Computed values

We ran DFT-PBEsol on InAlGaN3 [Cm] (remark: doubtful: it includes the strain energy of another functional's geometry) and found that its InAl₂N₃–InGa₂N₃ mixing energy (Cm endmembers as reference) is 0.555 meV per atom.